Simulation summary

Calculations on silicon-site tin paired with silicon-site phosphorus in α-quartz silicon dioxide (charge 0, spin 1/2, about C1 symmetry, nucleus: Si with 4 O at 1.59 to 1.63 Å, 3.34 Å from the atom with the most spin) with r²SCAN on HSE06 geometries yield a net spin on the atom (in its Voronoi cell) of 0.004 electrons.
Calculations on W on Hf's site next to a vacancy of Hf in monoclinic HfO2 [P21/c] (net spin 0 μB at charge -2 and 1 μB at charge -3) with DD-r²SCAN (remark: the host also self-traps holes; such values missed their lab check) yield an emission width at 0 K (hole capture at charge -3) of 0.54 eV.